Computed values

Formula; Space group; Theory; Magnetization M [Bohr magnetons per atom]
tetragonal NiRh₃Zn₄; P4/mmm; r²SCAN; 0.00
tetragonal Mn₂Fe₃Al₄; I4/mmm; r²SCAN; 0.00